Calculated properties

Formula & Symmetry & Case & Theory & Remark & Result \\
\hline
orthorhombic BaCO$_3$(100)/cubic InSb(111)A interface & - & - & r²SCAN+rVV10 & - & interface dipole -0.63 eV \\
rhombohedral As$_2$Te$_2$S & R$\bar{3}$m & electrons & r²SCAN with spin–orbit coupling & The undoped crystal's own electrons and holes change the coefficient by 10 μV/K or more up to 10¹⁸ per cm³ at 600 K and up to 10¹⁹ at 900 K, and the second set's often at heavier doping and lower temperature too. Those values hang on the gap, and on giving electrons and holes the same relaxation time. r2SCAN usually makes a gap too narrow. HSE06 gives these bands a gap of 0.81 eV & maximum power factor divided by relaxation time at 600 K with a Seebeck coefficient magnitude of at least 100 μV/K 56 ×10¹⁰ W/(m K² s) \\
CrNb2O6 & C2/m & - & r²SCAN with spin–orbit coupling & - & m$_L$(Cr) with the spin axis along [1 0 0.87] -0.033 μB; m$_L$(Nb) with the spin axis along [1 0 0.87] -0.004 μB \\
Sc5Au2Si2 & Cmce & - & r2SCAN & - & zz component of the Au electric-field-gradient tensor in its principal axis system -24.6 ×10²¹ V/m²; asymmetry parameter of the electric field gradient at Au 0.34; Au quadrupolar coupling magnitude 326 MHz; highest nuclear quadrupole resonance frequency of gold 166 MHz \\
tetragonal BiSbOS$_2$ & P4/nmm & - & r²SCAN+rVV10 shifted to the HSE06 gap & - & optical constant n at 589 nm 2.86 \\
orthorhombic YbAuIn$_2$ & Cmcm & 197Au Mössbauer spectrum & r2SCAN & - & Au quadrupole splitting 0.72 mm/s; zz component of the Au electric-field-gradient tensor in its principal axis system 6.68 ×10²¹ V/m²; asymmetry parameter of the electric field gradient at Au 0.35 \\
rhombohedral BaNiIrZn & R3m & - & r2SCAN & - & zz component of the Ir electric-field-gradient tensor in its principal axis system 12.6 ×10²¹ V/m²; asymmetry parameter of the electric field gradient at Ir 0.00; Ir quadrupolar coupling magnitude 249 MHz; highest nuclear quadrupole resonance frequency of iridium 124 MHz \\
monoclinic MnNi$_2$PdPt & P2$_1$/m & - & r²SCAN with spin–orbit coupling & - & m$_L$(Mn) with the spin axis along [1 0 0.42] 0.023 μB; m$_L$(Pd) with the spin axis along [1 0 0.42] 0.010 μB; m$_L$(Pt) with the spin axis along [1 0 0.42] 0.099 μB; m$_{orb}$(Mn) for M ∥ b 0.022 μB; m$_{orb}$(Pd) for M ∥ b 0.013 μB; m$_{orb}$(Pt) for M ∥ b 0.088 μB \\
orthorhombic AuLa₃N & Pnma & 197Au Mössbauer spectrum & r²SCAN+rVV10 & - & Au quadrupole splitting 0.81 mm/s; zz component of the Au electric-field-gradient tensor in its principal axis system 7.61 ×10²¹ V/m²; asymmetry parameter of the electric field gradient at Au 0.13 \\
amorphous Al$_{0.8}$Si$_{0.2}$O$_{0.64}$N$_{0.64}$/InGaAs$_2$ & - & - & r2SCAN & a learned potential made the glass; this method failed its lab check & volumetric mass density of the gate dielectric 2.888 g/cc; insulator ε$_∞$ 3.336 \\
orthorhombic YHfAu$_6$ & Pmm2 & - & r2SCAN & - & asymmetry parameter of the electric field gradient at Hf 0.53 \\
CaCd in contact with amorphous SiO$_2$ & - & - & r2SCAN & a learned potential made the glass & work of separation with slabs frozen at the interface geometry 2.124 J m⁻² \\